{"compound": "the gas-phase dissociative electron attachment e⁻ + Si(CH2tBu)(OMe)3 → Si(CH2tBu)(OMe)2⁻ + OCH3", "method": "B2GP-PLYP-D3(BJ)//ωB97X-D3(BJ)", "remark": "not checked against measurements", "thermochemical threshold E_th(0 K) [eV]": 4.09}
{"compound": "interstitial-type O defect near the boundary of non-crystalline HfO₂ on non-crystalline In₃GaZn₂O₈", "system": "2.8 Å from interface 1 in a-HfO₂, coordinated by 3 Hf and 1 O in the +2 charge state and by 3 Hf in the -2 charge state", "method": "TASK", "remark": "one site in one model; a metastable level in HSE06; the glass itself may hold the carrier; the defect moves or rebonds away from this site; the same calculation in HSE06 missed its lab check", "trap energy E_T − E_V for the 0/-1 transition, with respect to the a-In₃GaZn₂O₈ valence band [eV]": 0.41}
{"compound": "hydroxylated α-cristobalite SiO₂(101) (single silanols, 4.9 OH/nm²)", "system": "Hf atom (in Cl2HHfO; bonded to O and 2 Cl, and to 2 O of the surface) of the adsorbed product of the step O-HfCl3* + H2O → O-HfCl2(OH)* + HCl (earlier: HfCl4 binds at O-H and loses Cl as HCl), adsorbate coverage of 0.61 per nm²", "method": "r²SCAN ΔSCF on r²SCAN+rVV10 geometries", "remark": "not checked against measurements; the product may have lower forms; less sure for a transition metal in a compound", "Hf 4f7/2 chemical shift referenced to the hafnium atom bonded to 4 Cl in the free HfCl₄ molecule [eV]": -0.96, "initial-state part of BE(Hf 4f7/2) − BE(4f7/2 of Hf bonded to 4 Cl in HfCl₄ gas) [eV]": -0.52, "final-state relaxation contribution to the Hf 4f7/2 chemical shift from hafnium bonded to 4 chlorine atoms in the free HfCl₄ molecule [eV]": -0.44}
{"compound": "m-phase ZrO₂ (P21/c), uncompensated V_O site fraction 6.25%", "system": "σ = 0, Zr₃₂O₆₀ supercell", "method": "DFT (r2SCAN)", "remark": "not checked against measurements", "min(a_pc, b_pc, c_pc) [Å]": 5.148, "intermediate pseudo-cubic cell parameter [Å]": 5.220, "longest cell edge in the pseudocubic setting [Å]": 5.312}
{"compound": "wz-AlN:Be,Si with 12.5% Be and 12.5% Si as percentages of all cation sites", "system": "no applied stress, one SQS realization with cell contents Al₃₆Be₆Si₆N₄₈", "method": "r²SCAN+rVV10", "mean Bader charge on Al atoms [e]": 2.50, "mean Bader charge on Si atoms [e]": 3.16, "mean Bader charge on Be atoms [e]": 1.73, "mean Bader charge on N atoms [e]": -2.49}
{"compound": "tetragonal (P42/nmc) Hf₀.₅Zr₀.₅O₂ co-doped with La on 6.25% and Y on 6.25% of the cation sites, with compensating vacancies on 3.12% of the O sites", "system": "no applied stress, one SQS realization with cell contents Hf₁₄Zr₁₄La₂Y₂O₆₂", "method": "DFT (LDA)", "remark": "not checked against measurements", "calculated band gap E_g (counting any defect levels) [eV]": 4.1}
{"compound": "bond scission of adsorbed SiHCl₃ that gives SiCl₃* and H* on rhodium (211)", "method": "RPBE//rev-vdW-DF2", "remark": "not checked against measurements", "reaction energy with each species adsorbed separately [eV]": -1.28}
{"compound": "oxygen incorporated interstitially at the asymmetric Σ75 (3 -4 0)/(2 -11 10) interface between CsCl-type RuAl grains misoriented by 52.2°", "system": "site 16 of 127, sorted from most to least stable with an ML potential, 0.75 solute atoms nm⁻²", "method": "LAK + Landauer transport", "remark": "the same calculation in r2SCAN missed its lab check on pure metals' clean boundaries", "ΔRA relative to the clean boundary [fΩ m²]": 0.051, "Sharvin-corrected specific resistance [fΩ m²]": 1.46, "average probability that an electron coming from the (3 -4 0) grain is reflected [%]": 66.4, "average probability that an electron coming from the (2 -11 10) grain is reflected [%]": 66.6, "Landauer conductance per unit area [×10¹⁵ S/m²]": 0.4542}
{"compound": "gas-phase DEA reaction GaHI + e⁻ → GaI⁻ + H", "method": "B2GP-PLYP-D3(BJ)//ωB97X-D3(BJ)", "remark": "not checked against measurements", "thermochemical threshold E_th(0 K) [eV]": 0.53}
{"compound": "gas-phase dissociative electron attachment e⁻ + RuCpH → RuCp + H⁻", "method": "PBE0-D3(BJ)//ωB97X-D3(BJ)", "remark": "not checked against measurements", "thermochemical threshold E_th(0 K) [eV]": 2.49}
{"compound": "β-Si₃N₄", "system": "Cᵢ center, total magnetization (μB): 0 for q = +4, 1 for q = +3", "method": "DFT (r2SCAN)", "remark": "a lower electronic state was found; an unsure charge correction; one charge would lose its carrier to a band; such values missed their lab check", "Franck–Condon shift d_FC in charge state +4, from the geometry of charge state +3 [eV]": 1.27, "S (q = +4, from the q = +3 geometry)": 16, "energy of the effective phonon mode at charge +4, 1D configuration coordinate for the +4/+3 transition [meV]": 74, "Franck–Condon shift d_FC in charge state +3, from the geometry of charge state +4 [eV]": 1.18, "S (q = +3, from the q = +4 geometry)": 15, "energy of the effective phonon mode at charge +3, 1D configuration coordinate for the +4/+3 transition [meV]": 71}
{"compound": "polar orthorhombic (Pca21) Hf₀.₅Zr₀.₅O₂ with Ga on 3.12% of the cation sites and F on 1.56% of the anion sites", "system": "zero stress, single Zr₁₆Hf₁₅GaO₆₃F SQS, homogeneous polarization switching via the tetragonal phase", "method": "HSE06 on r²SCAN+rVV10 geometries", "remark": "not checked against measurements", "ΔE_sw (switching barrier) [meV per formula unit]": 49.8}